DFT results

Calculations on a two-dimensional crystal of Nb2 S7 Se3 Sn3 (Cm) (2L) with HSE06+D3(BJ) (remark: doubtful: this k-mesh is coarse for a metal) yield an E_vac − E_VBM of 5.78 eV.
With r²SCAN+D3(BJ)-ATM, we obtain for the (100) facet of As4 Cd2 Ge1 Sn1 (I-42m) (slab thickness = 11.8 Å) an E_vac − E_VBM of 5.16 eV.
Calculations on the (100) facet of Co1 Hf1 Si1 (I4/mmm) (slab thickness = 5.5 Å) with r²SCAN yield an electronic DOS in a window of about ±0.2 eV centered on the Fermi energy of 0.586 states/eV per atom.
Calculations on a Cd dopant on an In site (CdIn) in In1 Pt1 Rh2 (P4/mmm) (on 1 of 8 sublattice sites) with HSE yield a substitution energy of 1.05 eV.